## abstraction SiH₂Cl₂(g) + H(g) → SiHCl₂(g) + H₂(g)
CCSD(T)//ωB97X-D3(BJ) results
reaction enthalpy ΔHr (298 K): -48.5 kJ mol⁻¹

## homogeneous gas-phase silylation step NbF₅ + Si₂Cl₆ → Nb(SiCl₃)F₄ + SiCl₃F
PBE0-D3(BJ)//ωB97X-D3(BJ) results
remark: not checked against measurements
reaction enthalpy ΔHr (298 K): 23.5 kJ mol⁻¹

## the gas-phase reaction Nb(OEt)5 + SiH4 → NbH(OEt)4 + SiH3(OEt)
ωB97M-V//PBE0-D3(BJ) results
remark: not checked against measurements
ΔrH(298 K): 37.4 kJ mol⁻¹
ΔG (298 K, 1 bar): 26 kJ mol⁻¹
ΔG (500 K, 1 bar): 17 kJ mol⁻¹
ΔG (700 K, 1 bar): 8 kJ mol⁻¹

## vapor-phase ligand metathesis of Al(CH₃)₂Cl with AlH₃ giving AlH(CH₃)₂ and AlH₂Cl
r²SCAN-D4//ωB97X-D3(BJ) results
remark: not checked against measurements
reaction enthalpy ΔHr (298 K): 9.0 kJ mol⁻¹

## the gas-phase reaction CH3CHNC(CH3)NC(CH2)CH3 → CH3CHNCNC(CH2)CH3 + CH3
r²SCAN-D4//PBE0-D3(BJ) results
remark: not checked against measurements
heat of reaction, ΔH, at 298 K: 285.5 kJ mol⁻¹

## vapor-phase ligand metathesis of Ta(CH₃)₃Cl₂ with BH₃ giving TaH(CH₃)₂Cl₂ and BH₂CH₃
PBE0-D3(BJ)//ωB97X-D3(BJ) results
remark: not checked against measurements
reaction enthalpy ΔHr (298 K): -22.6 kJ mol⁻¹

## gas-phase reaction Ru(C2H5)Cp(CO) + Si(OH)(OSiH3)3 → RuH(OSi(OSiH3)3)(C2H5)Cp(CO), second reactant: a molecular model of a lone silanol; surface modeled: silica
ωB97M-V//ωB97X-D3(BJ) results
remark: not checked against measurements; a species has a lower, rearranged form
reaction enthalpy ΔHr (298 K): 18.7 kJ mol⁻¹
ΔGr at 1 bar and 100 °C: 104.3 kJ mol⁻¹
ΔGr at 1 bar and 200 °C: 127.7 kJ mol⁻¹
ΔGr at 1 bar and 300 °C: 151.0 kJ mol⁻¹
ΔGr at 1 bar and 400 °C: 174.2 kJ mol⁻¹

## gas-phase reaction MoHCl3(PMe3)2 → MoCl2(PMe3)2 + HCl
ωB97M(2)//PBE0-D3(BJ) results
remark: not checked against measurements; a ground state's spin is unsure
ΔrH(298 K): 161.1 kJ mol⁻¹

## the gas-phase reaction AlI3 + H2S → AlI2(SH) + HI
CCSD(T)//PBE0-D3(BJ) results
remark: not checked against measurements
ΔrH(298 K): 32.2 kJ mol⁻¹

## gas-phase reaction Ru(dmpd)2 → Ru(CH3C(CH2)CHC(CH2)CH2)(dmpd) + H, dmpd: 2,4-dimethylpentadienyl
r²SCAN+rVV10//PBE0-D3(BJ) results
remark: not checked against measurements
heat of reaction, ΔH, at 298 K: 364.8 kJ mol⁻¹

## gas-phase reaction CoH(PF3)4 → Co(PF3)4 + H
ωB97M-V//PBE0-D3(BJ) results
remark: not checked against measurements
heat of reaction, ΔH, at 298 K: 288.7 kJ mol⁻¹

## gas-phase reaction Al(iPr-amd)Cl2 → Al(CH3)Cl2 + CH3CH(CH3)NCNCH(CH3)CH3, iPr-amd: N,N'-diisopropylacetamidinate
ωB97M(2)//PBE0-D3(BJ) results
remark: not checked against measurements
heat of reaction, ΔH, at 298 K: 285.0 kJ mol⁻¹

## protolytic elimination of HCl from CoCl₂ + HI to form CoClI in the gas phase
ωB97M-V//ωB97X-D3(BJ) results
remark: this method missed its lab check on transition metals' reaction enthalpies
reaction enthalpy ΔHr (298 K): -12.7 kJ mol⁻¹
ΔGr at 1 bar and 100 °C: -14.0 kJ mol⁻¹
ΔGr at 1 bar and 200 °C: -14.2 kJ mol⁻¹
ΔGr at 1 bar and 300 °C: -14.5 kJ mol⁻¹
ΔGr at 1 bar and 400 °C: -14.6 kJ mol⁻¹

## gas-phase reaction SiCl3(CH2CH2CH3) + SiH(OSiH3)3 → SiHCl2(CH2CH2CH3) + SiCl(OSiH3)3, second reactant: a molecular model of a hydride; surface modeled: silica
PBE0-D3(BJ)//ωB97X-D3(BJ) results
remark: not checked against measurements
reaction enthalpy ΔHr (298 K): -5.8 kJ mol⁻¹

## gas-phase reaction WOCl2 → WCl2 + O
ωB97M(2)//PBE0-D3(BJ) results
remark: not checked against measurements; a ground state's spin is unsure
heat of reaction, ΔH, at 298 K: 755.0 kJ mol⁻¹

## gas-phase reaction SnH3(OEt) → SnH2 + EtOH
ωB97M(2)//PBE0-D3(BJ) results
remark: not checked against measurements
ΔrH(298 K): 98.3 kJ mol⁻¹